Computed values

We ran r²SCAN+rVV10 on the reaction N-H* + HfI4 → N-HfI3* + HI at a full inhibitor layer of acetic acid (bound by AcOH + NH2* → C2H3O2* + NH3; 4.3 per nm²) on a-Si3N4 with 4.3 NH2/nm² and 4.3 NH/nm² (in-plane cell area 1.16 nm²) (remark: one patch of a glass that a learned potential made; the slab has a lower form) and found that its reacting Hf-N distance at the transition state is 2.16 Å, its shorter of the two reacting N-H distances at the TS is 1.68 Å, its longer reacting N–H bond distance at the saddle point is 3.02 Å, its reacting Hf-I distance at the transition state is 3.99 Å and its reacting H-I distance at the transition state is 1.73 Å. We ran r²SCAN+rVV10 on the reaction [C5H14NSi]* + Hf(OiPr)4 → OiPr* + [C5H14NSi]Hf(OiPr)3* (Hf(OiPr)4 = tetraisopropoxohafnium) at a full inhibitor layer of (dimethylamino)trimethylsilane (bound by SiMe3(NMe2) → SiC5H14N* + ½ H2; 2.0 per nm²) on clean W(110) (in-plane cell area 1.48 nm²) and found that its reacting Hf-N distance at the transition state is 2.37 Å, its reacting Hf-O distance at the transition state is 2.78 Å and its reacting O-W distance at the transition state is 2.27 Å. When the reaction HfCp(NMe2)3 → Hf(C5H5)(NMe2)2* + NMe2* (HfCp(NMe2)3 = (cyclopentadienyl)tris(dimethylamido)hafnium) at a full inhibitor layer of ethanol (bound by EtOH → C2H5O* + ½ H2; 5.7 per nm²) on clean Ru(0001) (in-plane cell area 1.57 nm²) is calculated with r²SCAN+rVV10 (remark: an unconfirmed saddle; includes a rearrangement of the surface; the inhibitors move aside, over an unknown barrier), the reacting Hf-N distance at the transition state is 3.05 Å and the reacting N-Ru distance at the transition state is 3.61 Å. When the reaction HfCp(NMe2)3 → Hf(C5H5)(NMe2)2* + NMe2* (HfCp(NMe2)3 = (cyclopentadienyl)tris(dimethylamido)hafnium) at a full inhibitor layer of butyl(dimethylamino)dimethylsilane (bound by SiMe2(nBu)(NMe2) → SiC8H20N* + ½ H2; 1.3 per nm²), less one molecule per cell, on bare Cu(111) (1.48 nm² cell) is calculated with r²SCAN+rVV10 (remark: the inhibitors move aside, over an unknown barrier), the reacting Hf-N distance at the transition state is 3.19 Å, the reacting Hf-Cu distance at the transition state is 2.92 Å and the reacting N-Cu distance at the transition state is 1.94 Å.